First-principles data

NaPbLaSn(P2S6)2 (P1) by DFT-HSE06 -> calculated direct band gap 3.11 eV, calculated E<sub>gap</sub> with SO coupling 2.94 eV
LaO (Fm-3m, No. 225) by DFT-PBEsol -> mass per unit volume 7.78 g/cm³, energy relative to the most stable decomposition products -55 meV/atom, total DOS at the Fermi energy 0.52 per eV per atom
CaHfO<sub>2</sub> (R3m, No. 160) by HSEsol -> formation energy from the elements -2.70 eV/atom
PbSnS2 (Pmc21) by r²SCAN+rVV10 -> magnetic moment 0.00 μB per atom
Ba3Rh2F12 (Pn-3m) by r²SCAN+rVV10 -> magnetic moment 0.00 μB per atom
Mg2Hg (P4/nmm), (001) surface by DFT-r2SCAN -> WF 3.82 eV
ScSbO<sub>4</sub> (Pnc2, No. 30) by DFT-HSE06 -> calculated band gap E<sub>g</sub> 4.31 eV
ordered Mg<sub>0.5</sub>Zn<sub>0.5</sub>Te<sub>0.5</sub>Se<sub>0.5</sub> (R3m, No. 160) by DFT-HSE06 -> calculated direct band gap 2.54 eV
Fe2Rh (I4/mmm) by DFT-r2SCAN -> calculated band gap E<sub>g</sub> 0.00 eV
Se<sub>2</sub>S (C2, No. 5) by DFT-r2SCAN -> mass per unit volume 3.67 g/cm³, energy relative to the most stable decomposition products 36 meV/atom, cohesive energy (E<sub>coh</sub>) 2.63 eV/atom
K<sub>4</sub>Hf<sub>2</sub>(O<sub>2</sub>)F<sub>10</sub> (Pnnm, No. 58) by DFT-HSE06 -> calculated band gap E<sub>g</sub> 6.23 eV
MgZrTc<sub>4</sub> (P6<sub>3</sub>mc, No. 186) by DFT-r2SCAN -> mean atomic volume 16.5 Å^3/atom
Mg11SnAs8 (P-3m1) by r²SCAN+rVV10 -> mass per unit volume 3.78 g/cm³, energy relative to the most stable decomposition products 48 meV/atom, cohesive energy (E<sub>coh</sub>) 3.07 eV/atom
Sc2WO6 (P42/mnm) by DFT-r2SCAN -> r2SCAN Boltzmann-transport lattice thermal conductivity κ<sub>l</sub> along the best-conducting direction at room temperature 10.43 W/m·K, κ<sub>L</sub>(isotopically pure)/κ<sub>L</sub>(natural) − 1 (r2SCAN, 300 K) 0.4 %
Cu<sub>3</sub>AgP<sub>8</sub> (P1, No. 1) by DFT-r2SCAN -> mass per unit volume 4.51 g/cm³, cohesive energy (E<sub>coh</sub>) 3.60 eV/atom
3R-TaS2 (R3m) by optB86b-vdW -> mass per unit volume 7.01 g/cm³, energy relative to the most stable decomposition products -5 meV/atom, total DOS at the Fermi energy 0.79 per eV per atom [experiment: TaS2 (phase not stated): density = 6.86 g/cm³]